Calculated properties

| crystal | system | method | remark | shortest bond from adsorbate H to surface Mo [Å] |
|---|---|---|---|---|
| H atom adsorbed on Mo(321) at a CH3 precoverage of 7.2 nm⁻² | supercell area of 1.11 nm² | rev-vdW-DF2 | the search may have missed a lower arrangement of the layer | 1.96 |